Calculations on tetrakis(dimethylamido)hafnium adsorbed on a full inhibitor layer of benzenethiol (bound by PhSH → C6H5S* + ½ H2; 1.9 per nm²), less one molecule per cell, on clean Ru(0001) (surface cell area 1.57 nm²) with transition-state theory on r²SCAN+rVV10 (remark: not checked against measurements; the inhibitors move aside, over an unknown barrier; with estimated vibrations) yield a Arrhenius activation energy of molecular desorption (250 °C) of 2.94 eV, a log10 of the prefactor of molecular desorption in s⁻¹ (250 °C) of 23.6, a log10 of the rate constant of molecular desorption in s⁻¹ (150 °C) of -11.5, a log10 of the rate constant of molecular desorption in s⁻¹ (250 °C) of -4.8 and a log10 of the rate constant of molecular desorption in s⁻¹ (350 °C) of -0.2.
With r²SCAN+rVV10, we obtain for the reaction [CH3S]* + HfCl4 → Cl* + [CH3S]HfCl3 at a full inhibitor layer of methanethiol (bound by MeSH + OH* → CH3S* + H2O; 3.3 per nm²), less one molecule per cell, on amorphous HfO2 with 6.7 OH per nm² (1.19 nm² cell) (remark: not checked against measurements; in the adsorbed product the ligand only bridges to the surface; one patch of a glass that a learned potential made) a reaction energy (from the separated reactants to the adsorbed products) of -1.50 eV.
Calculations on the reaction O-H* + Si(NCO)4 → O-Si(NCO)3* + HNCO on methylated a-SiO2 (SiOCH model) with 2.8 Si-CH3 and 1.4 OH per nm² (surface cell area 1.45 nm²) with ωB97M-V//r²SCAN+rVV10 (remark: not checked against measurements; one patch of a glass that a learned potential made; the slab may have a lower form) yield a reaction energy (from the separated reactants to the adsorbed products) of -1.23 eV, a reaction energy (from the separated reactants to the separated products) of -0.74 eV, a reaction energy (from the separated reactants to the separated products, with the surface annealed) of -0.88 eV and a desorption energy of the gaseous product of 0.49 eV.
With r²SCAN+rVV10, we obtain for the reaction N-H* + Ru(PhEt)(Et-chd) → N-Ru(PhEt)(Et-chd·H)* (Ru(PhEt)(Et-chd) = (1-ethyl-1,4-cyclohexadiene)(ethylbenzene)ruthenium) on amorphous Si3N4 with 4.3 F and 4.3 NH per nm² (1.16 nm² cell) (remark: its edge-sharing tetrahedra may be unusually reactive; one patch of a glass that a learned potential made; the path runs on past a lower product; the slab has a lower form) a length of the new H-C bond in the product of 1.20 Å and a length of the new Ru-N bond in the product of 2.11 Å.
With transition-state theory on HSE06-D3(BJ)//r²SCAN+rVV10, we obtain for bis(ethylcyclopentadienyl)ruthenium adsorbed on a full inhibitor layer of butanethiol (bound by BuSH + OH* → C4H9S* + H2O; 4.1 per nm²), less one molecule per cell, on Mo native oxide, modeled as a-MoO3 with 4.1 OH/nm² (1.46 nm² supercell, gas pressure 10 Pa) (remark: not checked against measurements; one patch of a glass that a learned potential made; with estimated vibrations) a log10 of the equilibrium fractional coverage by the intact molecule, ignoring reactions (250 °C) of -7.2.
With rev-vdW-DF2//r²SCAN+rVV10, we obtain for the reaction SiPh(OMe)3 → SiPh(OMe)2* + OMe* (with one of the surface's OH pulled off it and onto the Si, so that the unit has no bond to the surface; SiPh(OMe)3 = trimethoxy(phenyl)silane) on amorphous Al2O3 with 7.2 OH per nm² (2.22 nm² cell) (remark: r2SCAN+rVV10 missed its lab check on barriers; a higher saddle may lie on the way; one patch of a glass that a learned potential made; the slab has a lower form) an activation barrier (from the adsorbed state) of 1.08 eV and a transition-state energy (relative to the separated reactants) of -0.40 eV.
With optB88-vdW//r²SCAN+rVV10, we obtain for HfCl4 adsorbed on a full inhibitor layer of benzoic acid (bound by PhCOOH → C7H5O2* + ½ H2; 5.4 per nm²) on clean Cu(111) (surface cell area 1.48 nm²) (remark: not checked against measurements) a molecular adsorption energy (negative if bound) of -0.50 eV.
With rev-vdW-DF2//r²SCAN+rVV10, we obtain for the reaction C5H13O2Si* + H2O → C5H14O3Si + H* at a full inhibitor layer of trimethoxy(propyl)silane (bound by Si(nPr)(OMe)3 → SiC5H13O2* + CH3O*; 1.3 per nm²) on clean C54-TiSi2(001) (surface cell area 1.57 nm²) (remark: r2SCAN+rVV10 missed its lab check on layers' densities and losses; a higher saddle may lie on the way; other bonds change too; the slab has a lower form) an activation barrier (from the adsorbed state) of 0.93 eV and a transition-state energy (relative to the separated reactants) of 0.13 eV.
With rev-vdW-DF2//r²SCAN+rVV10, we obtain for the reaction MoO2Br2 → MoO2Br* + Br* at a full inhibitor layer of (dimethylamino)trimethylsilane (bound by SiMe3(NMe2) → SiC5H14N* + ½ H2; 2.0 per nm²) on clean W(110) (surface cell area 1.48 nm²) (remark: not checked against measurements) a reaction energy (from the separated reactants to the adsorbed products) of -3.69 eV.
With transition-state theory on optB88-vdW//r²SCAN+rVV10, we obtain for WCl5 adsorbed on clean Mo(110) (1.12 nm² supercell, gas pressure 10 Pa) (remark: not checked against measurements) a log10 of the equilibrium fractional coverage by the intact molecule, ignoring reactions (250 °C) of 0.0.
Calculations on the reaction O-H* + HfCp(NMe2)3 → O-Hf(C5H5)(NMe2)2* + HNMe2 (HfCp(NMe2)3 = (cyclopentadienyl)tris(dimethylamido)hafnium) on hydroxyl-covered hexagonal La2O3(0001) (OH coverage 10.0 nm⁻²) (1.20 nm² supercell, gas pressure 10 Pa) with transition-state theory on HSE06-D3(BJ)//r²SCAN+rVV10 (remark: r2SCAN+rVV10 missed its lab check on sticking probabilities; the slab has a lower form; the surface has many forms, and lower ones may exist) yield a log10 of the reverse rate constant in s⁻¹ (250 °C) of 4.3 and a log10 of the reaction probability per collision (250 °C) of 0.0.
Calculations on the reaction Y(MeCp)3 → Y(MeCp)2* + MeCp* (Y(MeCp)3 = tris(methylcyclopentadienyl)yttrium) at a full inhibitor layer of aniline (bound by aniline → C6H6N* + ½ H2; 4.5 per nm²), less one molecule per cell, on bare TiN(100) (1.78 nm² cell) with rev-vdW-DF2//r²SCAN+rVV10 (remark: not checked against measurements; a surface atom is drawn up, over an unknown barrier; from a constrained structure, not a true saddle) yield a transition-state energy (relative to the separated reactants) of 6.61 eV, an activation barrier (from the adsorbed state) of 7.27 eV and a shift of the transition-state energy by the inhibitor (inhibited less uninhibited surface, each at its best site) of 6.98 eV.